Simulation summary

At the derived from the RPA on formation and cohesion (on PBEsol's orbitals) level, alpha-ThSi2-type CaSi2 shows a RPA-calculated energy of formation per atom of calcium of -0.91 eV.